DFT results

hydroxylated α-cristobalite SiO2(101) (4.9 OH/nm², single silanols), etch step (*O)SiF3 + CH2F2(g) → *OCH2F + SiF4(g) (CH2F2 breaking the last Si-O back bond; once the site has reacted with 2 HF), 1.63 nm² surface cell | r²SCAN+rVV10 | ZPE correction to the activation energy from the adsorbed state -0.06 eV | transition-state ZPVE relative to that of the separated reactants -0.03 eV | vibrational zero-point correction to ΔE_ads of the unreacted molecule 0.03 eV | ZPE(separated products) − ZPE(separated reactants) 0.01 eV
otherwise H-covered Si(001)-2×1, reaction SiH3CH3(g) → SiH2CH3* + H* (dissociative adsorption) at the two atoms of one dimer (bare Si and bare Si), 2.36 nm² cell | r²SCAN+rVV10 | zero-point energy correction to the activation energy from the adsorbed state -0.01 eV | change in the transition-state energy on including ZPE, versus separated reactants 0.02 eV | zero-point vibrational contribution to ΔE_ads in the pre-reaction state 0.03 eV | zero-point vibrational contribution to the energy of reaction, with the separated reactants as the zero of energy and the product as the final state 0.05 eV
otherwise hydrogen-terminated Ge(001) 2x1 surface, reaction SiH2Cl2(g) → SiH2Cl* + Cl* (dissociative adsorption; SiH2Cl goes to the Ge atom and Cl to the Si atom) at the two atoms of one dimer (bare Ge and bare Si), 2.56 nm² surface cell | r²SCAN+rVV10 | zero-point energy correction to the activation energy from the adsorbed state -0.01 eV | change in the transition-state energy on including ZPE, versus separated reactants 0.00 eV | zero-point vibrational contribution to ΔE_ads in the pre-reaction state 0.01 eV | zero-point vibrational contribution to the energy of reaction, with the separated reactants as the zero of energy and the product as the final state 0.02 eV